Calculated properties

r²SCAN+rVV10 run on tetragonal HfH2(112)/SiO2(001) [P41212] finished: shortest interfacial contact distance = 1.96 Å, interface dipole barrier = -4.57 eV
a dielectric-dependent hybrid+SOC run on PbZrO3/PbHfO3, (001) orientation, at the in-plane lattice constant of NdScO3 finished: ΔEv (PbZrO3 relative to PbHfO3) = 0.112 eV, calculated band gap of PbZrO3 = 3.32 eV, calculated band gap of PbHfO3 = 3.10 eV